compound & symmetry & case & theory & remark & result \\
\hline
gas-phase reaction WF6 + H2 → WHF5 + HF & - & - & PBE0-D3(BJ) & not checked against measurements & ΔH(298 K) of reaction 145.7 kJ/mol; ΔS$_{rxn}$ at 298 K and 1 bar 47 J/(mol K) \\
InGaZnO4 (R3m) with Nb on 11.1% of the In sites (1.4×10²¹ cm⁻³) & - & crystal with Ga and Zn in separate layers, periodic array of neutral dopants, at the undoped r2SCAN lattice, site symmetry m, no spin-orbit coupling & r²SCAN & the same calculation in HSE06 missed its lab check; another form is close in energy, and other methods may prefer it & Burstein–Moss shift of the undoped host at the same electron concentration in the rigid-band approximation 1.350 eV; m*$_e$,opt of the undoped host in the RBA at matched carrier density 0.467 mₑ; unscreened plasma frequency ħω_p (rigid-band model of the undoped host, same electron density) 2.01 eV \\
Al(CH$_3$)$_2$* → Al(CH$_3$)* + CH$_3$* on Ni(111) & - & - & RPBE//rev-vdW-DF2 & this method puts whole depositions too far uphill & ΔE$_{rxn}$ (species adsorbed separately) -0.34 eV \\
tetragonal (P42/nmc) phase of Hf$_{0.5}$Zr$_{0.5}$O$_2$ doped with Gd on 6.25% of cation sites, with 1.56% of the O sites vacant for charge compensation & - & Hf$_{15}$Zr$_{15}$Gd$_2$O$_{63}$ SQS supercell, one configuration, matched to the polar phase's (111) plane at 0% biaxial strain, own lowest-energy orientation & r²SCAN & not checked against measurements; the tetragonal cell is distorted, and is tetragonal only on average & min(a$_{pc}$, b$_{pc}$, c$_{pc}$) 5.118 Å; intermediate axis length of the pseudocubic unit cell 5.135 Å; longest edge of the pseudocubic cell 5.182 Å \\
protolysis transition state (TiCl4 + (CH3)2NNH2 → Ti(CH3N(CH3)NH)Cl3 + HCl, gas phase) & - & on the S = 0 spin surface & ωB97X-D3(BJ) & - & absolute value of the imaginary frequency 825 cm^-1; overall charge on the first reactant's atoms by Hirshfeld (stockholder) partitioning -0.35 e \\
alpha-quartz SiO$_2$ & P3$_2$21, no. 154 & Si$_{\mathrm{i}}$, total spin moment of 0 μB in the +4 charge state and 1 μB in the +3 charge state, with a metastable structure in the +3 charge state & HSE06 & one charge is never the lowest (negative U); an unsure charge correction; the carrier changes its orbital on the way; one vibration describes it poorly; such barriers missed their lab check, and real ones can be far lower & classical hole capture barrier at charge +3 from the configuration coordinate diagram 0.02 eV \\
low-density amorphous InGaZnO$_4$ (5.24 g/cm³) & - & O atom (bonded to 2 Ga and 1 Zn; 2.99 Å from the defect) at an O vacancy (charge +2; the missing O was bonded to 2 In and 2 Zn; nearest metals In at 2.0 Å, Zn at 2.2 Å, Zn at 2.3 Å, Ga at 3.4 Å and Ga at 3.8 Å) & LAK on r2SCAN geometries & such values missed their lab check; a learned potential made the glass; includes a lasting rearrangement of the glass & C_Q(¹⁷O) 3.79 MHz \\
Ir & Fm-3m, no. 225 & free-standing (100) slab, 3.08 nm thick,, 16 monolayers, 300 K, transport along [011] & RPBE on rescaled r2SCAN geometries & not checked against measurements & G$_{ball}$/W 65.7 G₀/nm; ballistic conductance per unit cross-sectional area 1.64 ×10¹⁵ S/m²; ballistic conductance per unit area relative to bulk 0.821; ratio of electrical conductivity to that of the bulk for a common constant relaxation time 0.693 \\